K2PtS2 (Cmc21) (at 3 GPa) was studied in WC, where its calculated smallest valence-to-conduction band gap at the same k-point equals 1.696 eV.
Within DD-PBE0, GeTiO4 (Cmmm) (on the lattice of GeSiO4) is found to have a calculated smallest valence-to-conduction band gap at the same k-point of 3.273 eV.
Within HSE06+D3(BJ), AlSe (R-3m) (on the lattice of AlTe) is found to have a calculated smallest valence-to-conduction band gap at the same k-point of 1.412 eV.
Ga2Si2O7 (C2/m) (on the lattice of Al2Si2O7) was studied in sX-LDA, where its calculated smallest valence-to-conduction band gap at the same k-point equals 6.106 eV.
Within PBEsol, FeSeS (Pmn2_1) (+2.25% shear strain between [010] and [001]) is found to have a calculated smallest valence-to-conduction band gap at the same k-point of 1.031 eV.
Within HSE06, Rb2Ag2ThO4 (C2/m) (on the lattice of Rb2Na2ThO4) is found to have a calculated smallest valence-to-conduction band gap at the same k-point of 2.737 eV.
Within MGGAC, Cs2PtF4Cl2 (I4/mmm) (+2% uniaxial strain along [001]) is found to have a calculated smallest valence-to-conduction band gap at the same k-point of 2.910 eV.
Within HSE06, ScAgSe2 (R3m) is found to have a calculated smallest valence-to-conduction band gap at the same k-point of 2.467 eV.
KNa2POS3 (Cm) (+4.5% biaxial strain in the (001) plane) was studied in HSE06, where its calculated smallest valence-to-conduction band gap at the same k-point equals 4.357 eV.
zinc-blende AlAs (F-43m) was studied in TASK, where its calculated smallest valence-to-conduction band gap at the same k-point equals 3.793 eV. Measurements on it find a smallest direct gap of 3.1 eV.
YGaSe2 (R-3m) was studied in HSE06, where its calculated smallest valence-to-conduction band gap at the same k-point equals 2.030 eV.
Within PBEsol0, AlGa2As2Sb (P3m1) is found to have a calculated smallest valence-to-conduction band gap at the same k-point of 0.975 eV.
Zn3SnSe4 (I-42m) was studied in SCAN0, where its calculated smallest valence-to-conduction band gap at the same k-point equals 2.854 eV.
Be2PN3 (Cmc21) (at 5 GPa) was studied in HISS, where its calculated smallest valence-to-conduction band gap at the same k-point equals 7.214 eV.
Within HSE06, ordered Mg0.25Cd0.25Zn0.5Se (P3m1) is found to have a calculated smallest valence-to-conduction band gap at the same k-point of 2.048 eV.
BiNO2F6 (Cmmm) (at 1.5 GPa) was studied in LDA, where its calculated smallest valence-to-conduction band gap at the same k-point equals 3.013 eV.